DFT results

SevenNet-0 (machine-learned potential) predicts that the (100) surface of YCuBC (P4/nmm) (5.3 Å film) has an E_surf of 1.55 J m-2. PET-OMat-S (machine-learned potential) gives the (100) surface of monoclinic Sb5Se5S2 (C2/m) (19.7 Å thick layer) an E_surf of 0.22 J m-2. AM05 gives the (11-20) surface of rhombohedral CoNiCu3 (R3m) (7.4 Å thick layer) (remark: doubtful: it includes the strain energy of another functional's geometry) an E_surf of 2.59 J m-2. MACE-MPA-0 (machine-learned potential) predicts that the (010) surface of orthorhombic U2CrN3 (Immm) (3.7 Å thick layer) has an E_surf of 1.81 J m-2. HSE gives the (100) surface of RhCoP (P4/nmm) (14.0 Å film) (remark: doubtful: it includes the strain energy of another functional's geometry) an E_surf of 2.23 J m-2. HSE predicts that the (10-11) surface of trigonal Ag5Cu4 (P-3m1) (9.5 Å thick layer) (remark: doubtful: it includes the strain energy of another functional's geometry) has an E_surf of 0.92 J m-2. r2SCAN+rVV10 predicts that the (010) surface of KMnF4 (P21/c) (11.5 Å film) has an E_surf of 0.47 J m-2. r2SCAN+rVV10 gives the (100) surface of Sc2MnRh3 (Cmmm) (6.5 Å film) an E_surf of 2.19 J m-2.